DFT results

Cu (Fm-3m), Sb solute atom at the (111) surface, unreconstructed, with the B step (close-packed, with a triangular microfacet), on the vicinal (332) surface with terraces 11.7 Å wide, one Sb per 7.6 Å of step by RPBE on rescaled PBEsol geometries (remark: the same calculation in r2SCAN+rVV10 missed its lab check; sensitive to the k-mesh) -> step binding energy (most stable step site vs. most stable terrace site, positive if the step is favored) 0.38 eV, change in step line energy upon Sb segregation from the terrace to the step edge -49 meV/Å, log₁₀ of the step/terrace Boltzmann population ratio per site at 25 °C (lowest-energy site of each, dilute limit) 6.4, log₁₀ of the step/terrace Boltzmann population ratio per site at 200 °C (lowest-energy site of each, dilute limit) 4.0, log₁₀ of the step/terrace Boltzmann population ratio per site at 400 °C (lowest-energy site of each, dilute limit) 2.8